First-principles data

MgSe$_2$Zn [Pmn2$_1$, #31]
functional: DFT-HSE06
computed band gap: 3.0 eV

Ba$_4$Ca$_3$MgSi$_4$ [Pm, #6]
functional: DFT-HSE06
computed band gap: 0.6 eV

LiNi$_3$O$_4$ [Cmmm, #65]
functional: DFT-HSE06
computed band gap: 1.6 eV

HN$_2$SiTa [P3m1, #156]
functional: DFT-HSE06
computed band gap: 1.1 eV